Simulation summary

1T-SnSe2, +1.5% uniaxial strain parallel to [1-100]
functional: PBE+D3(BJ)
wavenumber of the lowest-lying optical phonon at the Brillouin zone centre (negative if imaginary): 124.7 cm⁻¹